Simulation summary

We ran rev-vdW-DF2 on the band of the Ge-H stretch of GeH bonded to three Si (one mode per cell) at the reacting site before the step H* + H* → H2(g) (at two bonded surface atoms (Si-H and Ge-H)) on H-covered Si(110) (1.3 nm² cell) and found that its mean bond distance of the stretching bonds is 1.555 Å.

We ran PBEsol on the band of the O-H stretch of OH bonded to Hf (the lower in wavenumber of 2 such; one mode per cell) at the reacting site after the step Hf-O-H* + SiCl4 → Hf-O-SiCl3* + HCl (earlier: HfCl4 binds at O-H and loses Cl as HCl, then H2O replaces the grafted group's Cl with OH, releasing HCl (three times)) on α-cristobalite SiO2(101) with 4.9 single silanols per nm² (1.6 nm² cell) (remark: the product may have lower forms) and found that its mean bond distance of the stretching bonds is 0.972 Å.

We ran r²SCAN+rVV10 on the band of the C-H stretch of CH2 bonded to C and N (the higher in wavenumber of 2 such; 2 modes per cell) at the reacting site after the step N-H* + Hf(NEtMe)4 → N-Hf(NEtMe)3* + HNEtMe on β-Si3N4(0001) with 6.0 NH2 and 6.0 NH per nm² (1.5 nm² cell) (remark: the product may have lower forms) and found that its mean bond distance of the stretching bonds is 1.094 Å and its bond-projected interatomic force constant in Cartesian coordinates is 28.7 eV/Å².

When the band of the O-H stretch of OH bonded to two Al (the lower in wavenumber of 2 such; one mode per cell) at the reacting site after the step O-H* + O-HfCl3* → (O)2HfCl2* + HCl (earlier: HfCl4 binds at O-H and loses Cl as HCl) on hydroxylated (0001) surface of α-Al2O3 at a bridging OH coverage of 15.3 nm⁻² (computational cell 1.4 nm² in area) is calculated with r²SCAN+rVV10 (remark: the product may have lower forms), the mean bond distance of the stretching bonds is 0.963 Å and the bond-projected interatomic force constant in Cartesian coordinates is 48.8 eV/Å².